DFT results

Compound; Case; Theory; Remark; Diffuseness 1 - p of electron scattering (share of drift momentum lost, 0 if specular); Added resistivity times thickness per surface of a thick film [μΩ cm nm]
(100)-oriented FCC iridium surface with roughness from 0.25 ML of random on-lattice Ir adatoms; 2-sample average, 118 Å² lateral cell; LAK + Boltzmann transport; the same calculation in r2SCAN missed its lab check; 0.712; 5.35